* Sr2SiP4 (space group I-42d): r²SCAN+rVV10 net magnetization 0.00 μB/atom